{"compound": "tetragonal SrTiO3", "space_group": "I4/mcm", "system": "Mo_Ti, substituted fraction x = 1/8", "method": "DFT (LDA)", "remark": "doubtful", "total magnetic moment per cell [μ_B]": 0.444, "largest atomic spin magnetic moment [μ_B]": 0.246}